Calculated properties

AgMnTaS4 [Imma]
functional: r²SCAN
partial DOS of Ag 4d states at E_F per eV and Ag atom: 0.060
partial DOS of Mn 3d states at E_F per eV and Mn atom: 0.25
partial DOS of Ta 5d states at E_F per eV and Ta atom: 0.51
partial DOS of S 3p states at E_F per eV and S atom: 0.17

BaHfTe3 [Pnma]
functional: r2SCAN shifted to the HSE06 gap + spin-orbit coupling
calculated absorption edge offset above E_g: 0.04 eV
direct absorption onset at α = 10 μm⁻¹: 1.75 eV
α_direct at λ = 589 nm: 21 per μm
ideal PCE at 0.5 μm absorber thickness (direct transitions only): 3.0 %

Y4Mg3Au [P4/mmm]
functional: r²SCAN
energy width ΔE of the hyperbolic window: 0.00 eV
mean imaginary part of the interband dielectric function from 800 to 2500 nm: 26

NiPd2Pt [C2/m]
functional: r²SCAN
magnetic moment: 0.51 μB per atom

K4PbU3O12 [Im-3m]
functional: r²SCAN
B/G: 2.37
longitudinal sound velocity v_L: 5.07 km/s
transverse elastic wave velocity v_t: 2.64 km/s
v_m: 2.95 km/s
Debye temperature θ_D: 344 K
minimum lattice thermal conductivity κ_min: 0.88 W m⁻¹ K⁻¹

GeS2 [I-42d]
functional: r²SCAN
G-modulus: 16.1 GPa
Young's modulus (Y): 39.4 GPa
Poisson ratio: 0.23
ρ: 3.12 g/cc
bulk modulus −V(∂P/∂V): 22.2 GPa
universal elastic anisotropy (A_U): 2.9
lab value: GeS2 (amorphous): shear modulus = 6.06 GPa (glass, listed for glass transition range), Young's modulus = 20 GPa, bulk modulus = 13.5 GPa; GeS2 (orthorhombic, Fdd2): density = 3.01 g/cm³ (298 K)

Pd8Bi2As [P4/mmm]
functional: r²SCAN
electronic density of states at the Fermi level N(E_F): 0.60 per eV per atom

Ca3Y2TaN6 [C2/m]
functional: r²SCAN
elastic modulus c44: 82.6 GPa
elastic modulus c55: 85.2 GPa
elastic modulus c66: 103 GPa
elastic modulus c15: 0.9 GPa
elastic modulus c25: -2.2 GPa
elastic modulus c35: -1.9 GPa